gaseous Zr(OMe)3(NH3), name: amminetrimethoxozirconium by ωB97M-V//ωB97X-D3(BJ) (remark: not checked against measurements; spin-contaminated) -> electron affinity (adiabatic) 0.03 eV
amorphous indium-zinc oxide (1:3 In:Zn), In atom (bonded to 6 O; 3.89 Å from the defect) at an O vacancy (charge +2; the missing O was bonded to 1 In and 3 Zn; nearest metals Zn at 2.1 Å, In at 2.2 Å, Zn at 2.3 Å, Zn at 2.4 Å and In at 3.4 Å) by HSE06 on r²SCAN geometries (remark: such values missed their lab check, which had only other elements; a learned potential made the glass; includes a lasting rearrangement of the glass) -> QCC C_Q for In-115 -123 MHz
Sc adatom on free-standing N-doped monovacancy graphene, with the 3 atoms around the C vacancy replaced by N by r²SCAN+rVV10 (remark: not checked against measurements; the saddle is unconfirmed; an electronic state is unsure; leaving the opening costs more) -> trans-sheet penetration energy barrier measured from the as-landed position 2.49 eV
tetragonal (P42/nmc) ZrO2, clamped to the polar phase's (011) plane at +1% biaxial strain, in its own lowest orientation by r2SCAN (remark: not checked against measurements) -> pseudocubic lattice parameter, shortest axis 5.092 angstrom, length of the middle pseudocubic axis 5.092 angstrom, longest pseudocubic lattice parameter 5.339 angstrom
a-InGaZnO (In:Ga:Zn = 1:1:2), O atom (bonded to 1 In and 3 Zn; 2.99 Å from the defect) at interstitial H (charge +1; as a hydroxyl; nearest metals Zn at 2.2 Å, Zn at 2.4 Å, Zn at 2.5 Å, Ga at 2.5 Å and In at 2.7 Å) by r2SCAN (remark: such values missed their lab check; a learned potential made the glass; the sign means little, as η is near 1) -> ¹⁷O quadrupole coupling constant (C_Q) -1.76 MHz, η$_{Q}$ 0.93
Si(111) slab with H atoms on the remaining surface sites, band of the scissor of PH2 bonded to Si (one mode per cell) at the reacting site after the step PH3(g) → PH2* + H* (at two neighbouring top atoms (bare Si and bare Si)), 1.2 nm² cell by PBEsol (remark: the product may have lower forms) -> vibrational frequency in the harmonic approximation 1021 1/cm
Lu$_{6}$MoSb$_{2}$ [P$\bar{6}$2m], r2SCAN structure by r²SCAN + Boltzmann transport with a constant mean free path (remark: not checked against measurements; without dispersion, so weakly bound layers or chains may lie too far apart) -> relative resistivity change in a transverse magnetic field (orbital effect, averaged over three axes, B times mean free path of 100 T nm) 4.3 %, relative resistivity change in a transverse magnetic field (orbital effect, averaged over three axes, B times mean free path of 1000 T nm) 170 %, longitudinal Lorentz-force magnetoresistance Δρ/ρ$_{0}$ (three-axis mean, B × mean free path = 100 T nm) 1.6 %, longitudinal Lorentz-force magnetoresistance Δρ/ρ$_{0}$ (three-axis mean, B × mean free path = 1000 T nm) 28 %
low-density amorphous InGaZnO$_{4}$ (5.24 g/cm³), In atom (bonded to 5 O and 1 H; to 6 O without the defect; 1.86 Å from the defect) at interstitial H (charge -1; as H on metal; nearest metals Zn at 1.8 Å, In at 1.9 Å, In at 2.8 Å, Ga at 2.8 Å and In at 3.1 Å) by r2SCAN (remark: not checked against measurements; a learned potential made the glass; usually not the lowest form at this charge; without the cell's charged background, about 0.2 eV higher per unit of positive charge; with the core hole its sign may differ) -> initial-state ΔBE(In 1s) vs. the In mean in the defect-free film -0.25 eV, In 1s binding energy shift in the initial-state approximation, relative to the same atom without the defect -0.29 eV
a-InGaZnO (In:Ga:Zn = 4:1:1), O atom (neighbours Ga at 1.85 Å (which has 4 O), Zn at 1.97 Å (4 O), Zn at 2.05 Å (4 O), Zn at 2.24 Å (4 O); H at 1.86 Å; 1.87 Å from the defect) at interstitial H (charge 0; as H on metal; nearest metals Zn at 1.8 Å, Zn at 2.3 Å, Zn at 2.3 Å, Ga at 2.3 Å and Ga at 2.5 Å) by LAK on r²SCAN geometries (remark: a learned potential made the glass; the structure isn't a minimum in HSE06; this form is never the stable one in HSE06) -> A$_{iso}$(¹⁷O) -82.0 MHz, principal value of A(¹⁷O) with the smallest magnitude -48.0 MHz, intermediate-magnitude ¹⁷O A-tensor principal component -48.0 MHz, principal ¹⁷O HFCC (largest in magnitude) -149 MHz
amorphous In-Ga-Zn oxide (In:Ga:Zn = 1:3:2), O atom (bonded to 1 In, 1 Ga and 1 Zn at 1.86 to 2.07 Å), defect-free, quenched sample 3 by r²SCAN with semicore states (remark: such values missed their lab check; a learned potential made the glass) -> ¹⁷O quadrupole coupling constant (C_Q) 5.97 MHz
reaction SiH4* → SiH3* + H* on Si-terminated CoSi2(111) precovered with 3.6 CO per nm², 1.12 nm² cell by optB88-vdW//rev-vdW-DF2 (remark: not checked against measurements) -> surface reaction energy ΔE, each adsorbate in its own cell -0.35 eV
TiN(111) with 1 ML NH on the next N sites and adsorbed F$_{2}$, coverage 1.08 per nm², reacted: split into 2 × F (on Ti), 1 F-F bond opened by RPBE (remark: an idealized termination) -> d$_{min}$(F_ads-Ti_surf) 1.86 angstrom